Simulation summary

Crystal; System; Theory; Remark; Gibbs energy of the reactant complex relative to the separated reactants (25 °C) [kJ/mol]; Gibbs energy of the first transition state relative to the separated reactants (Ti-F forms, 25 °C) [kJ/mol]; Gibbs energy of the first intermediate relative to the separated reactants (with the bond whole and a new group other than water on the metal, 25 °C) [kJ/mol]; Gibbs energy of the second transition state relative to the separated reactants (Ti-F forms, 25 °C) [kJ/mol]; Gibbs energy of the second intermediate relative to the separated reactants (with the bond whole and a new group other than water on the metal, 25 °C) [kJ/mol]; Gibbs energy of the third transition state relative to the separated reactants (Ti-N breaks, 25 °C) [kJ/mol]
scission by aqueous HF2⁻ of the Ti–N bond in a Ti(OH)3-NH2 cluster modeling the oxidized surface of titanium nitride; 3 further explicit waters, etchant at 1 mol/L, a path on which the metal first binds the new group; ωB97M-V/SMD//B3LYP-D4; "this method missed its lab check; includes the metal's uptake of water; the metal may hold too few waters"; 3.4; 11.2; -36.3; -18.7; -65.2; -39.2